Computed values

Formula, Case, Functional, Remark, Result
"a-InGaZnO4 (low density, 5.24 g/cc)", "O atom (neighbours In at 2.05 Å (which has 4 O), In at 2.08 Å (5 O), In at 2.13 Å (6 O)), quenched structure 8, no defects, broadening of 1 eV, energy axis shifted so the ZnO peak matches experiment", r²SCAN with half a core hole, such values missed their lab check; a learned potential made the glass, O K-edge absorption onset at a cross section of 0.25 Mb 531.37 eV; centroid energy of the O K-edge absorption spectrum between 528 and 548 eV 538.16 eV; O K-edge XAS peak position (1st of 2 peaks) 533.8 eV; energy of the 2nd of 2 maxima in the oxygen K-edge X-ray absorption spectrum 537.3 eV
amorphous In-Ga-Zn oxide (In:Ga:Zn = 2:1:1), "O atom (neighbours Ga at 1.88 Å (which has 4 O), Zn at 1.96 Å (4 O), In at 2.09 Å (4 O)), defect-free, quenched sample 5, 1 eV broadening, energy scale calibrated to ZnO's measured peak", r²SCAN with a full core hole, such values missed their lab check; a learned potential made the glass, O K-edge absorption onset at a cross section of 0.25 Mb 531.72 eV; centroid energy of the O K-edge absorption spectrum between 528 and 548 eV 538.37 eV; O K-edge XAS peak position (1st of 2 peaks) 534.9 eV; energy of the 2nd of 2 maxima in the oxygen K-edge X-ray absorption spectrum 536.6 eV
"amorphous multicomponent oxide with In, Ga and Zn cations in a mole ratio of 2:1:3", "O atom (neighbours Zn at 1.94 Å (which has 4 O), In at 2.10 Å (6 O), In at 2.13 Å (6 O), In at 2.32 Å (6 O)), quenched structure 1, no defects, broadening of 1 eV, energy axis shifted so the ZnO peak matches experiment", r²SCAN with half a core hole, such values missed their lab check; a learned potential made the glass, O K-edge absorption onset at a cross section of 0.25 Mb 531.79 eV; centroid energy of the O K-edge absorption spectrum between 528 and 548 eV 538.68 eV; O K-edge XAS peak position (1st of 2 peaks) 533.6 eV; energy of the 2nd of 2 maxima in the oxygen K-edge X-ray absorption spectrum 539.3 eV
"amorphous multicomponent oxide with In, Ga and Zn cations in a mole ratio of 3:2:1", "O atom (neighbours In at 2.06 Å (which has 5 O), In at 2.07 Å (6 O), In at 2.14 Å (6 O)), quenched structure 5, no defects, broadening of 1 eV, energy axis shifted so the ZnO peak matches experiment", r²SCAN with half a core hole, such values missed their lab check; a learned potential made the glass, O K-edge absorption onset at a cross section of 0.25 Mb 531.25 eV; centroid energy of the O K-edge absorption spectrum between 528 and 548 eV 538.58 eV; O K-edge XAS peak position (1st of 3 peaks) 532.8 eV; energy of the 2nd of 3 maxima in the oxygen K-edge X-ray absorption spectrum 537.7 eV; O K-edge XAS peak energy E_peak (3rd of 3) 541.0 eV
amorphous indium-gallium oxide (2:1 In:Ga), "mean spectrum of 8 random O atoms, quenched structure 2, no defects, broadening of 1 eV, energy axis shifted so the ZnO peak matches experiment", r²SCAN with a full core hole, such values missed their lab check; a learned potential made the glass, O K-edge absorption onset at a cross section of 0.25 Mb 531.95 eV; centroid energy of the O K-edge absorption spectrum between 528 and 548 eV 538.49 eV; O K-edge XAS peak position (1st of 2 peaks) 534.5 eV; energy of the 2nd of 2 maxima in the oxygen K-edge X-ray absorption spectrum 538.4 eV
amorphous indium-zinc oxide (5:1 In:Zn), "O atom (neighbours In at 2.18 Å (which has 6 O), In at 2.23 Å (5 O), In at 2.28 Å (6 O), In at 2.29 Å (6 O)), quenched structure 5, no defects, broadening of 1 eV, energy axis shifted so the ZnO peak matches experiment", LAK with a full core hole on r²SCAN geometries, such values missed their lab check; a learned potential made the glass, O K-edge absorption onset at a cross section of 0.25 Mb 531.36 eV; centroid energy of the O K-edge absorption spectrum between 528 and 548 eV 537.97 eV; O K-edge XAS peak position (1st of 3 peaks) 533.8 eV; energy of the 2nd of 3 maxima in the oxygen K-edge X-ray absorption spectrum 537.3 eV; O K-edge XAS peak energy E_peak (3rd of 3) 544.7 eV
"amorphous multicomponent oxide with In, Ga and Zn cations in a mole ratio of 2:3:1", "mean spectrum of 8 random O atoms, quenched structure 8, no defects, broadening of 1 eV, energy axis shifted so the ZnO peak matches experiment", LAK with a full core hole on r²SCAN geometries, such values missed their lab check; a learned potential made the glass, O K-edge absorption onset at a cross section of 0.25 Mb 532.33 eV; centroid energy of the O K-edge absorption spectrum between 528 and 548 eV 538.61 eV; energy of the sole O K-edge XANES peak 534.6 eV
"amorphous multicomponent oxide with In, Ga and Zn cations in a mole ratio of 1:4:1", "O atom (neighbours Ga at 1.88 Å (which has 4 O), Ga at 1.96 Å (5 O), Ga at 2.02 Å (5 O); 2.61 Å from the defect) at an O vacancy (charge +2; the missing O was bonded to 1 In and 2 Ga; nearest metals In at 1.8 Å, Ga at 2.2 Å, Ga at 2.5 Å, In at 3.2 Å and Ga at 3.5 Å), 1 eV broadening applied, energy calibrant: measured ZnO peak", r²SCAN with a full core hole, such values missed their lab check; a learned potential made the glass; includes a lasting rearrangement of the glass, O K-edge absorption onset at a cross section of 0.25 Mb 532.14 eV; centroid energy of the O K-edge absorption spectrum between 528 and 548 eV 538.45 eV; O K-edge XAS peak position (1st of 4 peaks) 533.9 eV; energy of the 2nd of 4 maxima in the oxygen K-edge X-ray absorption spectrum 536.3 eV; O K-edge XAS peak energy E_peak (3rd of 4) 538.5 eV; O K-edge NEXAFS peak position (4th of 4) 541.3 eV